RhIrMnV in Pmmm, #47 by r²SCAN+SOC (remark: doubtful) → net magnetization 0.48 μB/atom
K2CdGeO4 in I-4 by MACE-MPA-0 (machine-learned potential) (remark: without LO-TO splitting) → highest phonon wavenumber at q = 0 (without LO–TO splitting) 691 cm^-1
Ni2Se3S in C2/m, C2/m order with 33% unlike pairs by rev-vdW-DF2 → electronic density of states near the Fermi level (within about 0.4 eV) 0.505 states/eV per atom, energy relative to the C2/m ordering with 42% unlike pairs 1.435 meV per atom
Sn$_{3}$TeS$_{3}$Se$_{2}$ in P3m1, #156 by HSE06+D3(BJ) → calculated E$_{g}$ 0.00 eV